[DFT (PBEsol)] LaPdHgGa2 (I-4m2, no. 119): atomic volume = 20.4 Å^3/atom
[DFT (PBEsol)] Ga4NP2Bi (R3m, no. 160): lowest zone-centre optic mode frequency (negative when imaginary) = 11.43 cm^-1
[hybrid DFT (HSE06)] Hf2VSi2Ge (Cmmm, no. 65): atomic volume = 16.3 Å^3/atom
[DFT (PBEsol)] GaAl2In2BAs6 (Cm, no. 8): isotropic shear modulus μ (Hill approximation) = 36.81 GPa, VRH-averaged elastic modulus E = 93.96 GPa, Γ-point frequency of the computational cell's topmost phonon branch = 587.2 cm^-1, ΔH_mix relative to GaAl4BAs6 (Cm) and GaIn4BAs6 (Cm) = -5.074 meV atom⁻¹, ν (Hill average) = 0.276, empirically predicted hardness HV = 5.559 GPa
[DFT (PBEsol)] K2AuCoO4 (Pm, no. 6) (remark: doubtful): hole effective mass mh* harmonically averaged over directions = 9.273 m_0
[DFT (PBEsol)] ScAl5N6 (P-4m2, no. 115) (remark: without LO-TO splitting): highest phonon wavenumber at q = 0 (without LO–TO splitting) = 828 cm^-1
[Stillinger-Weber (force field)] CdHg4Zn3Te8 (R3m, no. 160): isotropic shear modulus μ (Hill approximation) = 17.28 GPa, VRH-averaged elastic modulus E = 46.19 GPa, C11 = 76.24 GPa, C12 = 36.75 GPa, C13 = 32.01 GPa, C33 = 69.91 GPa
[TM] Ni2In-type Mg2Si: calculated energy band gap = 0.00 eV; vs experiment: Mg2Si (Fm-3m): band gap = 0.8 eV (approximate value)